Calculated properties

DFT-r2SCAN run on beta-trisilicon tetranitride, Ge–Hf defect pair (GeSi–HfSi) finished: (2-/0) thermodynamic transition level above the valence band edge = 3.69 eV
DFT-HSE06 run on C-type scandium(III) oxide, Sc-site vacancy (VSc) finished: (3-/0) thermodynamic transition level above the valence band edge = 1.77 eV, (3-/0) thermodynamic transition level below the conduction band edge = 3.92 eV